Calculated properties

| Crystal | Symmetry | System | Functional | Remark | Result |
|---|---|---|---|---|---|
| monoclinic O2Zr | - | pair made of Y substituting for Zr and Mg substituting for Zr (Y_Zr–Mg_Zr), q = -1 | r2SCAN | such values missed their lab check | initial-state O 1s core-level binding energy shift relative to the pristine crystal for an atom 1.4 Å from the defect center -0.76 eV; initial-state O 1s core-level binding energy shift relative to the pristine crystal for an atom 1.7 Å from the defect center 1.81 eV; initial-state O 1s core-level binding energy shift relative to the pristine crystal for an atom 2.5 Å from the defect center -0.47 eV; initial-state O 1s core-level binding energy shift relative to the pristine crystal for an atom 2.7 Å from the defect center -0.59 eV; initial-state ΔBE(O 1s) w.r.t. perfect crystal (one atom at r = 2.9 Å from defect center, 3rd highest value of 3 site types at this r) -0.50 eV; oxygen 1s initial-state chemical shift in binding energy, referenced to the perfect lattice, for the atom with the 2nd highest value among 3 distinct kinds lying 2.9 Å from the centre of the defect -0.27 eV |
| pristine (111) facet of Ir | - | ordered monolayer of the alcohol C4H10O (R-OH → RO* + ½ H2, R = butyl), 3.93 molecules/nm², 1 per cell | rev-vdW-DF2 | this kind of calculation missed its lab check; such tilts were far too large | chain tilt angle from the surface normal 60 ° |
| amorphous oxide with a metal composition of In:Ga:Zn = 3:1:1 | - | O atom (neighbours In at 2.07 Å (which has 5 O), In at 2.10 Å (6 O), In at 2.10 Å (5 O)), undefected host, quenched structure no. 5, broadening width 1 eV, energies corrected to reproduce the experimental peak in ZnO | LAK with a full core hole on r2SCAN geometries | not checked against measurements; a learned potential made the glass | O K-edge σ_abs at peak 1 of 5 0.76 Mb; O K-edge absorption cross section at the 2nd of 5 peaks 0.71 Mb; O K-edge absorption cross section at the 3rd of 5 peaks 0.66 Mb; O K-edge XAS peak cross-section (peak 4 of 5) 0.40 Mb; O K-edge XAS peak cross-section (peak 5 of 5) 0.38 Mb |
| GeTe | R3m | polar rhombohedral structure, in tension along [2-1-13], other stresses relaxed | r2SCAN | - | true stress at 10% tensile strain 1.32 GPa; true stress at 11.2% tensile strain 1.33 GPa; true stress at 12.5% tensile strain 1.31 GPa; true stress at 15% tensile strain 1.26 GPa |
| Si-I | - | pair made of a Cr interstitial defect and substitutional Zn (Cr_i–Zn_Si), charge +1, spin 3/2, about C3v symmetry, nucleus: Si with 4 Si at 2.36 to 2.40 Å and 1 Cr at 2.87 Å, 2.87 Å from the atom with the most spin, mean of 3 alike | HSE06 | may be spin-contaminated; the isotropic part lacks core polarization | ²⁹Si isotropic hyperfine coupling constant -1.19 MHz; anisotropic ²⁹Si hyperfine constant b (A∥ = a + 2b) -1.33 MHz |
| NV2 | P-31m | C interstitial defect (C_i), most stable configuration, C chemical potential from CH4 (reactant) and H2 (product) | r2SCAN+rVV10 on rescaled r2SCAN geometries | not checked against measurements; the lowest interstitial has a host atom off its site, which may take a high barrier to reach; in the undisturbed crystal it would dissolve less, bind to vacancies more strongly and perhaps move faster | solution energy E_sol excluding zero-point energy 1.10 eV; impurity solution energy after r2SCAN zero-point correction 0.56 eV |
| Si-H cleavage by OH⁻(aq) in SiH2(OH)-H | - | 3 extra explicit H2O, [etchant] = 1 M, associative pathway | ωB97M-V/C-PCM//B3LYP-D4 | this method missed its lab check; the change with temperature is unreliable | log10 of the Eyring rate constant per bond (s⁻¹) at 80 °C and 1 M etchant 4.3 |
| HfO4Zr | Pc | C substituting for O (C_O), polar orthorhombic phase, Hf and Zr in alternate (001) planes, charge +3, at a 4-fold site of O, C1 symmetry, local vibrational mode: the 2nd highest of 2, an asymmetric O-C-O stretch | r2SCAN | its lab check passed, but had no case like this | ¹²C→¹³C isotope shift of the harmonic frequency for the defect's C atom -25.5 cm-1 |
| a CuInP2S6-type monolayer of CuYP2S6 | - | relaxed from a polar start, dipole pointing up | LDA | the same calculation in r2SCAN+rVV10 missed its lab check; another form is lower than the polar one | mobile-ion displacement above the layer middle 1.238 Å |
| Mo3Al | Pm-3n | Ca migration by the vacancy mechanism, on Mo's site, paired with a vacancy of Mo, rich limits set by the pure elements or spontaneous vacancies, ignoring other compounds | RPBE on r2SCAN geometries | the same calculation in r2SCAN missed its lab check; an upper bound; diffusion in real samples may be far faster | activation energy of diffusion with equilibrium vacancies, Mo-rich 5.54 eV; activation energy of diffusion with equilibrium vacancies, Al-rich 5.23 eV |
| monoclinic HfO2 | P21/c | pair made of a N interstitial defect and Nb substituting for Hf (N_i–Nb_Hf), charge -1, spin 1/2, about C1 symmetry, nucleus: N with 1 O at 1.43 Å, 1 Nb at 2.10 Å and 2 Hf at 2.12 to 2.18 Å, part of the defect, 2.1 Å from the atom with the most spin | DD-PBE0 on HSE06 geometries | this charge is never the stable one | isotropic hyperfine parameter A_iso of ¹⁴N -3.10 MHz; ¹⁴N dipolar HFCC A_dip (A∥ = A_iso + 2A_dip) 1.28 MHz; quadrupolar coupling constant CQ for nitrogen-14 7.23 MHz; net unpaired spin inside the atomic Voronoi polyhedron 0.023 electrons |
| interstitial carbon near the 4H-SiC(0001)/Al2O3 interface | - | a-Al2O3 on 4H-SiC(0001), Si face, interface 1, 3.1 Å into the Al2O3, neighbours 1 Al, 2 O at q = +2, 4 Al at q = -4 | TASK | one site in one model; includes a wider rearrangement of the stack; the defect moves or rebonds away from this site; its depth differs with its charge; the same calculation in HSE06 missed its lab check | effective correlation energy U_eff at charge state -2 -0.73 eV |
| diamond(111) covered with H | - | neutral As atom on C's site, 0.88 nm² simulation cell | r2SCAN+rVV10 | this method missed its lab check; a carrier lies partly on the slab's underside; its electronic state is in doubt | segregation energy from layer 8 to the first subsurface layer (negative if favourable) -1.70 eV; layer-8-to-layer-3 segregation energy, negative if favored -0.60 eV; segregation energy from the eighth atomic layer to the fourth atomic layer (negative if favourable) -0.17 eV; E_seg(8→1) with the site's H desorbed as ½ H2 (negative = favourable) -5.90 eV |
| clean rutile SnO2(110) | - | ordered monolayer of the thiol C10H5F17S (R-SH → RS* + H*, R = 1H,1H,2H,2H-perfluorodecyl, H* on a surface anion), 3.11 molecules/nm², 2 per cell | BEEF-vdW on rev-vdW-DF2 geometries | not checked against measurements; sensitive to the slab's thickness | energy of reaction per attached molecule starting from the unfunctionalised substrate and the gas (negative if downhill) -2.26 eV |
| Au on Si's site near the interface of SiO2 on Si(001) | - | 3.6 Å into the Si from interface 1 | HSE06 | one site in one model; shallow levels aren't counted | stable defect charge at EF − EV = 0, with EV that of Si 1 e; q at EF = E_CBM of Si -1 e |
| theta-Al2O3 | - | Mg substituting for Al (Mg_Al), 6-fold O-coordinated Al site, mean distance 1.93 Å, total magnetic moment 2 μB for q = +1 and 1 μB for q = 0 | HSE06 | - | configuration-coordinate difference ΔQ between the q = +1 and q = 0 equilibrium geometries 1.58 amu^½ Å; maximum displacement of any atom between the q = +1 and q = 0 geometries 0.17 Å |